Simulation summary

hydroxyl-covered monoclinic HfO2(-111) with OH densities of 2.3 nm⁻² (terminal) and 2.3 nm⁻² (bridging), Mo atom (in F4HMoO; bonded to 4 F and O, and to 2 O of the surface) of the adsorbed product of the step O-MoF5* + H2O → O-MoF4(OH)* + HF (earlier: MoF6 binds at O-H and loses F as HF), areal coverage of 0.76 per square nanometer
functional: r2SCAN+rVV10
remark: the product may have lower forms
d_min(Mo–F): 1.85 Å
largest bonded Mo–F distance: 2.17 Å
Mo–O bond length: 2.01 Å
shortest Mo–O_surf bond distance: 1.72 Å
longest Mo–O bond length to the surface: 2.03 Å
z coordinate relative to the highest non-hydrogen atom of the slab without adsorbate: 0.8 Å

the gas-phase reaction InCp + HF → InF + CpH
functional: ωB97M(2)//PBE0-D3(BJ)
remark: not checked against measurements
heat of reaction at 298 K (ΔH, negative if exothermic): 16.8 kJ/mol

Si-terminated bare CoSi2(111) surface (outermost trilayer Si-Co-Si), surface Si atom (bonded to H, 3 Co and Si; level with the adsorbate-free surface's top heavy atom) beside reacted H2 (split into 2 × H (on Co and Si)), areal coverage of 0.91 per square nanometer
functional: r2SCAN on r2SCAN+rVV10 geometries
remark: other products may be lower
net Bader charge of the silicon atom in the ground state: 0.84 e
final-state partial charge on Si from Bader analysis, including the charge of the core hole: -0.19 e

3C-SiC (F-43m), germanium substitutional on carbon, net charge: +2, number of unpaired electrons: 2
functional: DFT-r2SCAN
remark: rough, as its electronic state depends on the k-points
off-centre shift of germanium relative to the lattice site: 0.04 Å

gaseous CoH⁻, quartet, anion of: cobalt monohydride
functional: B2GP-PLYP-D3(BJ)//ωB97X-D3(BJ)
remark: the doublet is spin-contaminated, so the true gap may differ much; a ground state's spin is unsure
ΔE_elec (doublet − quartet): -0.23 eV

a-InGaZnO4 at a low density of 4.75 g/cm³, Ga atom (bonded to 4 O at 1.82 to 1.94 Å), pristine, quenched model 4
functional: DFT-r2SCAN
remark: such values missed their lab check; a learned potential made the glass; the sign means little, as η is near 1
⁷¹Ga C_Q: -20.9 MHz
quadrupole asymmetry parameter η: 0.93

gas-phase ion-pair formation e⁻ + SiEt3 → SiEt2⁻ + C2H5⁺ + e⁻
functional: CCSD(T)//ωB97X-D3(BJ)
remark: not checked against measurements
0 K thermochemical threshold energy: 10.03 eV

wurtzite Al0.75Sc0.25N with Hf on 6.25% of the cation sites and compensating vacancies on 2.08% of the cation sites, (0001) film at -3% biaxial strain, one quasi-random Al32Sc12Hf3N48 cell, single domain
functional: DFT-r2SCAN
remark: not checked against measurements
e33: 1.75 C/m²
e31: -0.75 C/m²
e15: -0.44 C/m²
effective piezoelectric stress coefficient e31,f of a clamped film: -1.60 C/m²

an O vacancy near the interface of amorphous HfO2 on amorphous Al2O3, 1.9 Å into the amorphous Al2O3 from interface 2, at a site bonded to 3 Al + 1 Hf
functional: DFT-r2SCAN
remark: one site in one model; shallow levels aren't counted; a nearby site is lower; a lower state of another sort isn't counted; a lower structure may be missing
stable charge state q at EF = EV (amorphous HfO2): 2 e
q(EF = E_CBM), a-HfO2: 0.00 e

gas-phase dissociative ionization e⁻ + CHCl=CHCl → CHClCCl⁺ + H + 2 e⁻, parent molecule: (Z)-1,2-dichloroethylene
functional: PBE0-D3(BJ)//ωB97X-D3(BJ)
0 K thermochemical threshold energy: 13.19 eV

clean RuAl(110) slab, C atom (bonded to 3 H and N; one of 6 alike) of intact adsorbed Ta(NMe2)5, areal coverage of 1.00 per square nanometer
functional: r2SCAN+rVV10
remark: at best metastable, as a reacted form is lower
d_min(C–H): 1.08 Å
largest bonded C–H distance: 1.10 Å
C–N bond length: 1.47 Å
z coordinate relative to the highest non-hydrogen atom of the slab without adsorbate: 3.2 Å

the gas-phase ion-pair formation e⁻ + AlMe2Cl → AlMe2⁺ + Cl⁻ + e⁻
functional: r2SCAN-D4//ωB97X-D3(BJ)
remark: not checked against measurements
0 K thermochemical threshold energy: 7.89 eV